First-principles data

SiF2(ads) on Mo(321) by detailed balance with unit sticking on rev-vdW-DF2 (remark: this method missed its lab check on binding energies) => log10 of the desorption rate constant in s⁻¹ (200 °C) -13.8, log10 of the desorption rate constant in s⁻¹ (300 °C) -8.5, log10 of the desorption rate constant in s⁻¹ (400 °C) -4.8